Computed values

| Compound | Symmetry | Theory | Result | measured |
|---|---|---|---|---|
| Mo2SiO7 | P-1 | r2SCAN+rVV10 | formation energy from the elements -2.29 eV atom⁻¹ | - |
| CoNi4GeTe2 | R-3m | r2SCAN meta-GGA | ρ_calc 8.56 g/cc; decomposition energy (negative if stable) 80 meV atom⁻¹; E_coh per atom 4.11 eV atom⁻¹; total DOS at the Fermi energy 0.52 per eV per atom | - |
| Cu2Mg3O5 | C2/m | r2SCAN+U | maximum local magnetic moment 0.65 μ_B; min(E_non-FM) − EFM -67 meV per magnetic atom | - |
| zinc-blende CuCl | F-43m | r2SCAN meta-GGA | ρ_calc 4.28 g/cc; decomposition energy (negative if stable) 54 meV atom⁻¹; E_coh per atom 3.13 eV atom⁻¹ | density = 4.14 g/cm³ (nantokite, measured specific gravity), cohesive energy = 143 kcal/mol, or 3.1 eV per atom (four-coordinate structure) |